TiW4CN4 (Amm2), neutral N vacancy (site 4 of 4), 50-atom cell, from the pure elements; r2SCAN+SOC (remark: doubtful: it includes the strain energy of another functional's geometry); defect formation energy 3.8 eV
Mg5Ni (P4/mmm), (110) surface, 6.6 Å film; HSE06; E_vac − E_F 3.6 eV
RbK2I3 (P-3m1), neutral I vacancy (VI) (next to 3 K and 3 Rb), 24 atoms/cell; HSE06; theoretical largest E_g near the Fermi energy 3.625 eV; theoretical energy gap between occupied and unoccupied states 0.317 eV; net spin magnetization integrated over the cell 1 μB; largest local spin magnetic moment μ_spin 0.009 μB
CdNiF4(010) surface (Cmmm), film 10.4 angstroms in thickness; LDA+U; specific surface energy 0.7 J m⁻²
Ca2GaGeAs (P21/m), (010) surface, 8.3 Å film; LDA; electron affinity (EA) 3.8 eV
TaWO4 (Pmn21), (100) surface, 8.3 Å film; HSE06; D(E) averaged from about 0.2 eV below to about 0.2 eV above E_F 0.168 states/eV per atom
Cr3C(001) surface (Pnma), film 6.7 angstroms in thickness; r²SCAN; E_vac − E_F 4.5 eV
Ca2NiC2 (P-3m1), (010) surface, 4.4 Å film; vdW-DF-C09; theoretical band gap E_g 0.0 eV
MgRh2Si (Fm-3m), neutral Rh vacancy, 32-atom cell, from the pure elements; HSE06 (remark: doubtful: it includes the strain energy of another functional's geometry); defect formation energy 1.9 eV
Au4Al(100) surface (I4/m), film 10.8 angstroms in thickness; SCAN+rVV10; theoretical band gap E_g 0.0 eV [expt.: bulk Au4Al (cubic): band gap 0 eV (metallic, no gap)]
NbCoP (Pnma); r2SCAN+rVV10; D(E) averaged from about 0.4 eV below to about 0.4 eV above E_F 0.682 states/eV per atom
Sc6Ga2N (Fm-3m), substitutional Cd on the Ga site (CdGa), site fraction 1/8; LDA (remark: doubtful: it includes the strain energy of another functional's geometry); substitutional energy 0.6 eV